{"compound": "monoclinic Sn2CoMg2", "space_group": "C2/c", "method": "r²SCAN", "magnitude of the Co spin magnetic moment with spin-orbit coupling [μB]": 1.00}
{"compound": "hexagonal TlPdGd", "space_group": "P-62m", "method": "r²SCAN", "magnitude of the Gd spin magnetic moment with spin-orbit coupling [μB]": 7.10, "total spin magnetization with SOC [μB per formula unit]": 7.35}
{"compound": "tetragonal Cu4PtPd15", "space_group": "P4/mmm", "method": "r²SCAN", "magnitude of the Pd spin magnetic moment with spin-orbit coupling [μB]": 0.02, "magnitude of the Pt spin magnetic moment with spin-orbit coupling [μB]": 0.07, "total spin magnetization with SOC [μB per formula unit]": 0.41}
{"compound": "Pd2PtAu", "space_group": "R3m", "method": "r²SCAN", "magnitude of the Pd spin magnetic moment with spin-orbit coupling [μB]": 0.17, "magnitude of the Pt spin magnetic moment with spin-orbit coupling [μB]": 0.18, "total spin magnetization with SOC [μB per formula unit]": 0.50}
{"compound": "BaAg2NpBr8", "space_group": "P-1", "method": "r2SCAN+U", "magnitude of the Np spin magnetic moment with spin-orbit coupling [μB]": 2.85, "total spin magnetization with SOC [μB per formula unit]": 2.88}
{"compound": "Rb2Cu2USe4", "space_group": "C2/m", "method": "r2SCAN+rVV10", "magnitude of the U spin magnetic moment with spin-orbit coupling [μB]": 1.90}
{"compound": "monoclinic CoTa5", "space_group": "C2/m", "method": "r²SCAN", "magnitude of the Co spin magnetic moment with spin-orbit coupling [μB]": 1.46}
{"compound": "LiAg2US4", "space_group": "P2/m", "method": "r²SCAN", "magnitude of the U spin magnetic moment with spin-orbit coupling [μB]": 1.13}
{"compound": "monoclinic UCaNa2O4", "space_group": "P2/m", "method": "r2SCAN+U", "magnitude of the U spin magnetic moment with spin-orbit coupling [μB]": 1.54, "total spin magnetization with SOC [μB per formula unit]": 1.92}
{"compound": "trigonal Pu2TlI6", "space_group": "P-31m", "method": "r2SCAN+rVV10", "magnitude of the Pu spin magnetic moment with spin-orbit coupling [μB]": 5.13, "total spin magnetization with SOC [μB per formula unit]": 10.73}
{"compound": "tetragonal Pt9NiZr2", "space_group": "P4/mmm", "method": "r²SCAN", "magnitude of the Ni spin magnetic moment with spin-orbit coupling [μB]": 1.29}
{"compound": "monoclinic ULi5O5", "space_group": "C2/m", "method": "r2SCAN+U", "magnitude of the U spin magnetic moment with spin-orbit coupling [μB]": 0.81}
{"compound": "Tl4NpF10", "space_group": "C2/m", "method": "r²SCAN", "magnitude of the Np spin magnetic moment with spin-orbit coupling [μB]": 2.21}
{"compound": "monoclinic RuCu2BiO6", "space_group": "C2/c", "method": "r2SCAN+U", "magnitude of the Cu spin magnetic moment with spin-orbit coupling [μB]": 0.59, "magnitude of the Ru spin magnetic moment with spin-orbit coupling [μB]": 1.40, "total spin magnetization with SOC [μB per formula unit]": 0.99}
{"compound": "monoclinic Cu2Pt2Ni5", "space_group": "C2/m", "method": "r²SCAN", "magnitude of the Ni spin magnetic moment with spin-orbit coupling [μB]": 0.79, "magnitude of the Pt spin magnetic moment with spin-orbit coupling [μB]": 0.27, "total spin magnetization with SOC [μB per formula unit]": 4.22}
{"compound": "monoclinic ReCa2Na3O6", "space_group": "C2/m", "method": "r²SCAN", "magnitude of the Re spin magnetic moment with spin-orbit coupling [μB]": 0.89}
{"compound": "monoclinic Au8Ag2Mn", "space_group": "C2/m", "method": "r²SCAN", "magnitude of the Mn spin magnetic moment with spin-orbit coupling [μB]": 4.33, "total spin magnetization with SOC [μB per formula unit]": 4.48}
{"compound": "La3YSb2", "space_group": "Immm", "method": "r2SCAN+rVV10", "magnitude of the La spin magnetic moment with spin-orbit coupling [μB]": 0.24, "magnitude of the Y spin magnetic moment with spin-orbit coupling [μB]": 0.36, "total spin magnetization with SOC [μB per formula unit]": 2.14}
{"compound": "MgCrAu14", "space_group": "P4/mmm", "method": "r²SCAN", "magnitude of the Cr spin magnetic moment with spin-orbit coupling [μB]": 3.83, "total spin magnetization with SOC [μB per formula unit]": 4.41}
{"compound": "rhombohedral Pt3NiK2O6", "space_group": "R-3m", "method": "r2SCAN+U", "magnitude of the Ni spin magnetic moment with spin-orbit coupling [μB]": 1.68, "magnitude of the Pt spin magnetic moment with spin-orbit coupling [μB]": 0.29, "total spin magnetization with SOC [μB per formula unit]": 3.59}
{"compound": "orthorhombic UNiPb2S5", "space_group": "Cmc21", "method": "r²SCAN", "magnitude of the Ni spin magnetic moment with spin-orbit coupling [μB]": 1.14, "magnitude of the U spin magnetic moment with spin-orbit coupling [μB]": 1.43, "total spin magnetization with SOC [μB per formula unit]": 0.11}
{"compound": "tetragonal SnIr5Mn2B2", "space_group": "P4/mbm", "method": "r²SCAN", "magnitude of the Mn spin magnetic moment with spin-orbit coupling [μB]": 4.20}
{"compound": "monoclinic PuLiRbO3", "space_group": "P21/m", "method": "r²SCAN", "magnitude of the Pu spin magnetic moment with spin-orbit coupling [μB]": 3.33, "total spin magnetization with SOC [μB per formula unit]": 3.85}
{"compound": "monoclinic UAg2Cs2Te4", "space_group": "C2/m", "method": "r2SCAN+rVV10", "magnitude of the U spin magnetic moment with spin-orbit coupling [μB]": 2.10, "total spin magnetization with SOC [μB per formula unit]": 1.94}
{"compound": "tetragonal Ni2Tl2RbF7", "space_group": "I4/mmm", "method": "r2SCAN+U", "magnitude of the Ni spin magnetic moment with spin-orbit coupling [μB]": 1.73}
{"compound": "Cs2U3PuO12", "space_group": "R-3m", "method": "r²SCAN", "magnitude of the Pu spin magnetic moment with spin-orbit coupling [μB]": 3.32, "total spin magnetization with SOC [μB per formula unit]": 3.80}
{"compound": "Cs3NpSe4", "space_group": "Cmmm", "method": "r2SCAN+rVV10", "magnitude of the Np spin magnetic moment with spin-orbit coupling [μB]": 2.38}
{"compound": "trigonal Am2PuO6", "space_group": "P-3m1", "method": "r²SCAN", "magnitude of the Pu spin magnetic moment with spin-orbit coupling [μB]": 3.27, "magnitude of the Am spin magnetic moment with spin-orbit coupling [μB]": 4.74, "magnitude of the O spin magnetic moment with spin-orbit coupling [μB]": 0.11, "total spin magnetization with SOC [μB per formula unit]": 13.53}
{"compound": "monoclinic Ni2Te3O8", "space_group": "C2/c", "method": "r2SCAN+U", "magnitude of the Ni spin magnetic moment with spin-orbit coupling [μB]": 1.69}
{"compound": "AcCoRhO6", "space_group": "P312", "method": "r2SCAN+U", "magnitude of the Co spin magnetic moment with spin-orbit coupling [μB]": 0.19, "magnitude of the Rh spin magnetic moment with spin-orbit coupling [μB]": 1.04, "magnitude of the O spin magnetic moment with spin-orbit coupling [μB]": 0.20}
{"compound": "monoclinic Gd2K2Sb2Se9", "space_group": "C2/m", "method": "r2SCAN+rVV10", "magnitude of the Gd spin magnetic moment with spin-orbit coupling [μB]": 6.98}
{"compound": "Tl3Ca2NpTe6", "space_group": "C2/m", "method": "r2SCAN+rVV10", "magnitude of the Np spin magnetic moment with spin-orbit coupling [μB]": 3.09}